Calculations on a free-standing 2D crystal of CuPdBr$_{6}$ (space group C2/m) (1 monolayer) with r2SCAN+rVV10 yield a largest on-site spin moment of 0.501 μB.
Calculations on Hf₂WIrO₈ (space group Cmmm, orthorhombic) with vdW-DF-cx (remark: doubtful) yield a largest on-site spin moment of 0.139 μB.
With PBEsol, we obtain for a S dopant on a N site (S$_{N}$) in MoNa$_{5}$NO$_{4}$ (space group Cmcm) (1/4 substitution) (remark: doubtful: two programs disagree under PBEsol) a largest on-site spin moment of 0.465 μB.
Calculations on a neutral Sc self-interstitial (Sc$_{i}$) in SnFe$_{2}$ScO$_{6}$ (space group R3) (40 atoms/cell) with HSE12 (remark: doubtful: the run may have ended in a false, metastable or unconverged electronic or spin state) yield a largest on-site spin moment of 3.770 μB.